DFT results

orthorhombic Sc3Co4Si4 [Immm] was studied in r2SCAN, where its mean atomic volume equals 13.9 A^3/atom.
Within mBEEF, Heusler FeCo2Ge (-1% biaxial strain in the (001) plane) is found to have a mean atomic volume of 11.4 A^3/atom.
tetragonal Pb3Sn2Se5 [I4/mmm] (+0.5% biaxial strain in the (001) plane) was studied in r2SCAN, where its out-of-plane strain ε⊥ for the (001) orientation equals -0.091 %.
monoclinic Mo16AgAu [C2/m] (-1.6% uniaxial strain along [100]) was studied in HSE12, where its electronic DOS in a window of about ±0.4 eV centered on the Fermi energy equals 0.592 states/eV per atom.
Ta5VPt2 [P-4m2] was studied in r2SCAN, where its formation energy from the elements equals -0.45 eV/atom.
Within PET-MAD-S 1.6 (machine-learned potential), Au4AgSn [C2/m] is found to have a B0 of 100 GPa.
Within GFN1-xTB (tight binding), orthorhombic Ga3AlP2As2 [Fmm2] (+1.5% biaxial strain in the (100) plane) is found to have a strain-induced change in total energy of 4.049 meV atom⁻¹ and a mean in-plane stress (negative in compression) of 1.883 GPa.
Within HSE06, tetragonal PtCu2Al3 [P4/mmm] is found to have a computed band-gap energy of 0.00 eV.